Simulation summary

With WC, we obtain for BiSbSe3 (space group Cc, no. 9) (+2% biaxial strain parallel to (100)) an E_strain of 4.783 meV/atom and a mean biaxial stress (tension positive) of 1.383 GPa.
With LDA, we obtain for Hg5Se2Te3 (space group C2, no. 5) (-1.5% biaxial strain parallel to (001)) an E_strain of 2.042 meV/atom and a mean biaxial stress (tension positive) of -0.740 GPa.
Calculations on Li2NbO6Sb (space group R-3, no. 148) (uniaxially strained by -1% along [11-20]) with r2SCAN (remark: doubtful: it includes the strain energy of another functional's geometry) yield an E_strain of 0.680 meV/atom.
With PBEsol, we obtain for Cs2GeI6Sn (space group P4/m, no. 83) (-3% strain along [100], no Poisson relaxation) an E_strain of 3.586 meV/atom and a σ_uniaxial (tensile > 0) of -0.878 GPa.
Calculations on AsGa5InP5 (space group P3m1, no. 156) (+2% strain along [0001], no Poisson relaxation) with PBE yield an E_strain of 4.029 meV/atom and a σ_uniaxial (tensile > 0) of 2.857 GPa.
Calculations on Ge3O8Si (space group Cmmm, no. 65) ((001) biaxial strain, ε∥ = +3%, ε⊥ = 0) with PET-OMAD-S (machine-learned potential) yield an E_strain of 21.66 meV/atom and a mean biaxial stress (tension positive) of 11.69 GPa.
Calculations on Al2AsSb (space group R3m, no. 160) (-1.6% biaxial strain parallel to (0001)) with PET-OMat-S (machine-learned potential) yield an E_strain of 5.241 meV/atom and a mean biaxial stress (tension positive) of -2.010 GPa.
Calculations on N8Si6Sr (space group Imm2, no. 44) (uniaxially strained by -3% along [001]) with PET-OMat-S (machine-learned potential) yield an E_strain of 11.26 meV/atom and a σ_uniaxial (tensile > 0) of -9.796 GPa.
With rigid-ion Morse (force field), we obtain for Sc2O3 (space group C2/m) (-2.4% uniaxial strain along [001]) an E_strain of 5.685 meV/atom and a σ_uniaxial (tensile > 0) of -6.201 GPa.
Calculations on N4OSTi4 (space group Cm, no. 8) (+3.38% [001]/[010] shear strain) with PET-OMat-S (machine-learned potential) yield an E_strain of 1.125 meV/atom and a tangential stress of 0.632 GPa.
Calculations on ZrTa2W3C6 (space group Cm) (-0.8% uniaxial strain along [010]) with PET-OMat-S (machine-learned potential) yield an E_strain of 0.795 meV/atom and a σ_uniaxial (tensile > 0) of -3.007 GPa.
With r2SCAN, we obtain for Sn4Ge4SeTe7 (space group Cm) (-2.25% biaxial strain in the (100) plane) an E_strain of 6.317 meV/atom and a mean biaxial stress (tension positive) of -1.466 GPa.
With PET-OMat-S (machine-learned potential), we obtain for Nb2O8VW (space group Pm, no. 6) (uniaxially strained by +1.5% along [100]) (remark: doubtful: it relaxed to a cell whose proportions differ from the given one's by over 8%) an E_strain of 0.940 meV/atom and a σ_uniaxial (tensile > 0) of 1.703 GPa.
Calculations on NiPd (space group P-3m1, no. 164) (uniaxially strained by -2.25% along [1-100]) with MEAM (force field) yield an E_strain of 4.383 meV/atom and a σ_uniaxial (tensile > 0) of -4.768 GPa.
With PET-OMat-S (machine-learned potential), we obtain for DyPtBi (space group F-43m) (-0.75% biaxial strain in the (001) plane) an E_strain of 1.342 meV/atom and a mean biaxial stress (tension positive) of -1.139 GPa.
Calculations on B1 lead(II) telluride (-1.5% biaxial strain parallel to (110)) with GFN1-xTB (tight binding) yield an E_strain of 8.094 meV/atom and a mean biaxial stress (tension positive) of -2.849 GPa.